Simulation summary

- C₁₅H₁₂N₂O₄S (space group P1̄): r2SCAN+rVV10 mean Bader effective charge Q_B of C 0.37 e, mean Bader effective charge Q_B of H 0.12 e, mean Bader effective charge Q_B of O -1.15 e, mean Bader effective charge Q_B of N -1.31 e, mean Bader effective charge Q_B of S 0.25 e
- La6CoPt2Br3 (space group C2/m): r2SCAN+rVV10 mean Bader effective charge Q_B of La 1.39 e, mean Bader effective charge Q_B of Co -1.79 e, mean Bader effective charge Q_B of Pt -1.99 e, mean Bader effective charge Q_B of Br -0.86 e
- GaBaKF₆ (space group P312): r2SCAN mean Bader effective charge Q_B of K 0.89 e, mean Bader effective charge Q_B of Ba 1.76 e, mean Bader effective charge Q_B of Ga 2.19 e, mean Bader effective charge Q_B of F -0.81 e
- alpha-Bi₂Rh: r2SCAN mean Bader effective charge Q_B of Rh -0.53 e, mean Bader effective charge Q_B of Bi 0.27 e
- Ni₃Sb₂Se₂ (space group C2/m): r2SCAN mean Bader effective charge Q_B of Ni 0.10 e, mean Bader effective charge Q_B of Sb 0.31 e, mean Bader effective charge Q_B of Se -0.45 e
- Hf4FeAl (space group P4/mcc): r2SCAN mean Bader effective charge Q_B of Hf 0.87 e, mean Bader effective charge Q_B of Fe -2.20 e, mean Bader effective charge Q_B of Al -1.27 e
- Al₄Y₃Ge₂ (space group C2/m): r2SCAN mean Bader effective charge Q_B of Y 1.55 e, mean Bader effective charge Q_B of Ge -2.46 e
- Pb₂CaBa₃ (space group Ibam): r2SCAN mean Bader effective charge Q_B of Ba 1.12 e, mean Bader effective charge Q_B of Ca 1.28 e, mean Bader effective charge Q_B of Pb -2.32 e
- MgNpO4 (space group Cmmm): r2SCAN+U mean Bader effective charge Q_B of Mg 1.78 e, mean Bader effective charge Q_B of Np 2.86 e, mean Bader effective charge Q_B of O -1.16 e
- GaZn₆Mg₁₂ (space group R3̄): r2SCAN mean Bader effective charge Q_B of Mg 1.33 e, mean Bader effective charge Q_B of Zn -2.09 e, mean Bader effective charge Q_B of Ga -3.45 e
- GaZnRhNi (space group F4̄3m): r2SCAN mean Bader effective charge Q_B of Ni -0.14 e, mean Bader effective charge Q_B of Rh -0.76 e, mean Bader effective charge Q_B of Zn 0.41 e, mean Bader effective charge Q_B of Ga 0.49 e
- Ni₂Y₅Se₂ (space group Cmce): r2SCAN mean Bader effective charge Q_B of Y 1.51 e, mean Bader effective charge Q_B of Ni -2.20 e, mean Bader effective charge Q_B of Se -1.57 e
- Al₂MgLa₃ (space group P3̄m1): r2SCAN mean Bader effective charge Q_B of La 0.99 e, mean Bader effective charge Q_B of Mg 0.11 e, mean Bader effective charge Q_B of Al -1.54 e
- kotoite-type trinickel diborate: r2SCAN+U mean Bader effective charge Q_B of Ni 1.37 e, mean Bader effective charge Q_B of B 2.41 e, mean Bader effective charge Q_B of O -1.49 e
- CoTlKI₄ (space group P2₁/m): r2SCAN+U+rVV10 mean Bader effective charge Q_B of K 0.84 e, mean Bader effective charge Q_B of Tl 0.65 e, mean Bader effective charge Q_B of Co 0.87 e, mean Bader effective charge Q_B of I -0.59 e
- Zn₃Pr₂Ge₆ (space group Cmcm): r2SCAN mean Bader effective charge Q_B of Pr 1.49 e, mean Bader effective charge Q_B of Zn 0.11 e, mean Bader effective charge Q_B of Ge -0.55 e
- C₁₄H₁₆O₅ (space group P1̄): r2SCAN+rVV10 mean Bader effective charge Q_B of C 0.28 e, mean Bader effective charge Q_B of H 0.12 e, mean Bader effective charge Q_B of O -1.19 e
- C₁₂H₁₁NO₆ (space group P1̄): r2SCAN+rVV10 mean Bader effective charge Q_B of C 0.37 e, mean Bader effective charge Q_B of H 0.09 e, mean Bader effective charge Q_B of O -0.96 e, mean Bader effective charge Q_B of N 0.36 e
- C₂₀H₁₁ClN₂O₃ (space group P1̄): r2SCAN+rVV10 mean Bader effective charge Q_B of C 0.23 e, mean Bader effective charge Q_B of H 0.16 e, mean Bader effective charge Q_B of O -1.16 e, mean Bader effective charge Q_B of N -1.32 e, mean Bader effective charge Q_B of Cl -0.28 e
- TaBaNaS₄ (space group P2₁/c): r2SCAN+rVV10 mean Bader effective charge Q_B of Na 0.88 e, mean Bader effective charge Q_B of Ba 1.52 e, mean Bader effective charge Q_B of Ta 2.06 e, mean Bader effective charge Q_B of S -1.12 e
- Hf2Zn3Al (space group Pmm2): r2SCAN mean Bader effective charge Q_B of Hf 1.26 e, mean Bader effective charge Q_B of Zn -0.93 e, mean Bader effective charge Q_B of Al 0.28 e
- Gd2Mo3O12 (space group C2/c): r2SCAN mean Bader effective charge Q_B of Gd 2.29 e, mean Bader effective charge Q_B of Mo 2.78 e, mean Bader effective charge Q_B of O -1.08 e
- Na2TlCrF8 (space group Cmmm): r2SCAN+U mean Bader effective charge Q_B of Na 0.91 e, mean Bader effective charge Q_B of Tl 1.93 e, mean Bader effective charge Q_B of Cr 2.07 e, mean Bader effective charge Q_B of F -0.73 e
- Ag₂LiCl₄ (space group Imma): r2SCAN mean Bader effective charge Q_B of Li 0.92 e, mean Bader effective charge Q_B of Ag 0.74 e, mean Bader effective charge Q_B of Cl -0.60 e